Computed values

1. Au2ZnSnS4 (space group I-42m): PBEsol+D3(BJ) lowest ω_opt(Γ) (< 0 if imaginary) -46.75 cm^-1
2. Nb2VB4 (space group Immm): HSEsol calculated energy gap 0.00 eV
3. ordered Sc2Hf0.5Ti0.5In3 (space group I4/mmm), (001)-plane biaxial strain: +1.5%: HSE06 net magnetic moment μ 0.07 Bohr magnetons per atom
4. CaAlLaAg (space group P4mm), at the lattice parameters of CaMgLaAg: r²SCAN mean nearest-neighbour distance 3.298 Å, average distance from the Al site to its 14 nearest neighbors 3.564 Å
5. PbCd3Te4 (space group Cm): WC (remark: doubtful: it includes the strain energy of another functional's geometry) formation energy per atom -0.28 eV/atom
6. YInN2 (space group I41/amd): PET-OMAD-S+D3(BJ) (machine-learned potential) lowest ω_opt(Γ) (< 0 if imaginary) 126.9 cm^-1, isotropic average of the lattice thermal conductivity tensor at room temperature 9.286 W m⁻¹ K⁻¹, in-plane (⊥ c) lattice thermal conductivity at room temperature 8.555 W m⁻¹ K⁻¹, c-axis κ_lat at room temperature 10.75 W m⁻¹ K⁻¹, average κL at room temperature (isotopically pure) 9.291 W m⁻¹ K⁻¹
7. TaNb2W2Mo (space group Cmmm): PBEsol calculated energy gap 0.00 eV
8. Sr3Sc2O6 (space group I4/mmm): HISS+SOC calculated energy gap 4.71 eV